Calculated properties

In experiments on ZnS (F-43m), the band gap is 3.54 eV (β, 300 K). When cubic zinc sulfide is calculated with PBE, the calculated electronic band gap is 2.0 eV.